DFT results

At the PBEsol+U+V (U and V by linear response) level, MnYSiO5 in C2/c (element: Mn) shows an Eg (PBEsol+U+V) of 2.72 eV.